Calculated properties

compound  symmetry  system  functional  remark  result
monoclinic HfO2  P21/c  Ca on Hf's site next to N on O's site, charge +2, at a 3-fold site of O, C1 symmetry, local vibrational mode: the 2nd highest of 2, an asymmetric O-N-O stretch  PBEsol at r²SCAN's lattice  its lab check passed, but had no case like this  harmonic vibrational wavenumber 894 1/cm
otherwise H-covered Si(001)-2×1  -  band of the twist of SiH2 bonded to Cl and Si (one mode per cell) at the reacting site after the step SiH2Cl2(g) → SiH2Cl* + Cl* (at the two atoms of one dimer (bare Si and bare Si)), 2.4 nm² cell  r²SCAN+rVV10  the product may have lower forms  ω$_{harm}$ 693 1/cm; harmonic wavenumber after deuteration (H → D) 499 1/cm
4H-SiC  P63mc  O on C's site next to O on C's site, 4H polytype, charge 0, C1 symmetry, local vibrational mode: the highest of 2, mainly a stretch of Si-O  PBEsol at r²SCAN's lattice  may lie within the host's longitudinal optical band  harmonic vibrational wavenumber 975 1/cm
α-quartz SiO2  P3221  As on Si's site next to C on O's site, charge 0, C1 symmetry, local vibrational mode: the highest of 2, mainly a stretch of O-C  RPBE at r²SCAN's lattice  its lab check passed, but had no case like this  harmonic vibrational wavenumber 1279 1/cm
hydroxylated (0001) surface of hexagonal La$_2$O$_3$ with 10.0 OH groups per square nanometer  -  band of the O-H stretch of hydrogen-bonded OH bonded to three La (one mode per cell), cell covering 1.2 square nanometres  PBEsol  such values missed their lab check in r2SCAN+rVV10; one of several forms of this termination  ω$_{harm}$ 2806 1/cm
alpha-Al$_2$O$_3$  -  defect pair of a Ge-for-Al substitution and a C-for-O substitution (Ge$_{Al}$–C$_{O}$), charge -1, C1 symmetry, local vibrational mode: the 2nd highest of 2  r2SCAN  its lab check passed, but had no case like this  harmonic vibrational wavenumber 955 1/cm; ω$_{harm}$ (¹²C → ¹³C at the defect's C) 927 1/cm
amorphous Si$_2$N$_2$O at surface coverages of 1.7 nm⁻² for NH$_2$, 3.4 nm⁻² for OH and 3.4 nm⁻² for NH  -  band of the O-H stretch of hydrogen-bonded OH bonded to Si (the higher in wavenumber of 2 such; one mode per cell), cell covering 1.2 square nanometres  rev-vdW-DF2  such values missed their lab check in r2SCAN+rVV10; one small patch, and a learned potential made the glass  ω$_{harm}$ 3521 1/cm
beta-Si$_3$N$_4$  -  O in an interstitial position (O$_{i}$), charge +1, C1 symmetry, local vibrational mode: the only one, mainly a stretch of N-O  r2SCAN  -  harmonic vibrational wavenumber 1305 1/cm; harmonic frequency ω with the defect oxygen atom labeled as ¹⁸O instead of ¹⁶O 1265 1/cm; harmonic frequency ω with nitrogen-15 substituted for one nitrogen-14 atom at a distance of 1.32 Å from the defect's oxygen 1288 1/cm
wurtzite ZnO  P63mc  N on O's site, charge -1, C3v symmetry, local vibrational mode: the highest of 3, 2-fold degenerate  HSE06 at r²SCAN's lattice  its lab check passed, but had no case like this  harmonic vibrational wavenumber 658 1/cm
gaseous NbCl2⁺  -  triplet, cation of: niobium dichloride  ωB97X-D3(BJ)  -  harmonic frequency 1 of 3 (lowest to highest) 84 1/cm; harmonic frequency 2 of 3 (lowest to highest) 476 1/cm; harmonic frequency 3 of 3 (lowest to highest) 502 1/cm
Ge(100)-(2×1), with one H on each dimer atom  -  band of the symmetric C-H stretch of CH3 bonded to C (3 modes per cell) at the reacting site after the step Ge-H* + Hf(NEtMe)4 → Ge-Hf(NEtMe)3* + HNEtMe, 1.3 nm² cell  PBEsol  the product may have lower forms  intensity-weighted mean harmonic frequency 2950 1/cm
gaseous ReS2⁻  -  triplet, anion of: rhenium disulfide  ωB97X-D3(BJ)  -  harmonic frequency 1 of 3 (lowest to highest) 79 1/cm; harmonic frequency 2 of 3 (lowest to highest) 525 1/cm; harmonic frequency 3 of 3 (lowest to highest) 534 1/cm
m-ZrO$_2$  -  C in an interstitial position (C$_{i}$), charge +4, C1 symmetry, local vibrational mode: the highest of 4  HSE06 at r²SCAN's lattice  its lab check passed, but had no case like this; the structure may be metastable in r2SCAN  harmonic vibrational wavenumber 1563 1/cm
Co(0001), with a full layer of H in fcc hollows  -  band of the in-plane vibration of H bonded to three Co (mixed with the up-and-down vibration of H bonded to three Co; the highest in wavenumber of 4 such; 6 modes per cell), cell covering 0.8 square nanometres  r²SCAN+rVV10  such values missed their lab check in r2SCAN+rVV10  intensity-weighted mean harmonic frequency 1175 1/cm; harmonic wavenumber after deuteration (H → D) 831 1/cm
gaseous ReS3⁻  -  singlet, anion of: rhenium trisulfide  ωB97X-D3(BJ)  -  harmonic frequency 1 of 6 (lowest to highest) 99 1/cm; harmonic frequency 2 of 6 (lowest to highest) 162 1/cm; harmonic frequency 3 of 6 (lowest to highest) 162 1/cm; harmonic frequency 4 of 6 (lowest to highest) 550 1/cm; harmonic frequency 5 of 6 (lowest to highest) 558 1/cm; harmonic frequency 6 of 6 (lowest to highest) 558 1/cm
cubic diamond (C)  -  defect pair of H in an interstitial position and a Si substitutional (H$_{i}$–Si$_{C}$), charge -1, C3v symmetry, local vibrational mode: the highest of 2, mainly a stretch of Si-H  PBEsol at r²SCAN's lattice  -  harmonic vibrational wavenumber 2637 1/cm